DFT results

wurtzite GaN with 16.7% Y on the cation sublattice, (0001) film, -2% biaxial strain, Ga40Y8N48 SQS cell, homogeneous polarization switching via the h-BN-like structure
functional: r2SCAN meta-GGA
remark: the same calculation in r2SCAN+rVV10 missed its lab check; real films switch at far lower fields
intrinsic coercive field from the path's steepest slope (forward): 46.1 MV/cm
intrinsic coercive field from the path's steepest slope (backward): 44.6 MV/cm

gas-phase reaction AlH2(OEt) → AlH3 + MeCHO
functional: transition-state theory on r2SCAN-D4//PBE0-D3(BJ)
remark: not checked against measurements; the saddle lies below the separated products
log10 of the high-pressure rate constant in s⁻¹ (200 °C): -5.1
log10 of the high-pressure rate constant in s⁻¹ (300 °C): -1.2
log10 of the high-pressure rate constant in s⁻¹ (400 °C): 1.6

TiN(111) terminated by a full O overlayer where the next N plane would sit, with one H per three O, reaction O-H* + HfCp2Cl2 → O-Hf(C5H5)2Cl* + HCl (HfCp2Cl2 = dichlorobis(cyclopentadienyl)hafnium), 0.93 nm² supercell
functional: optB88-vdW//r2SCAN+rVV10
remark: not checked against measurements
reaction energy (from the separated reactants to the adsorbed products): -0.08 eV
reaction energy (from the separated reactants to the separated products): 0.42 eV
desorption energy of the gaseous product: 0.49 eV

clean NiAl(110), Si atom (in C6H18N3Si; bonded to 3 N, and to Ni of the surface) of reacted SiH(NMe2)3 (split into C6H18N3Si (on Al and Ni) and H (on Ni)), areal coverage of 1.08 per square nanometer
functional: PBEsol ΔSCF on r2SCAN+rVV10 geometries
remark: not checked against measurements; other products may be lower
core-level Si 2p3/2 binding-energy shift (relative to Si bonded to H and 3 N in gaseous SiH(NMe2)3, after adding the adsorbate-free surface's work function): -0.29 eV